First-principles data

Within PET-OMat-S (machine-learned potential), CoPd₂Ni in No. 156 is found to have a bulk modulus K of 174 GPa.
Within SevenNet-l3i5 (machine-learned potential), W₆AlSi in No. 200 is found to have a bulk modulus K of 245 GPa.
Within DFT (PBE), Ba2TiNbO6 in Fm-3m is found to have a bulk modulus K of 163 GPa.
Within PET-MAD-S 1.6 (machine-learned potential), Ga2BP3 in Imm2 is found to have a bulk modulus K of 100 GPa.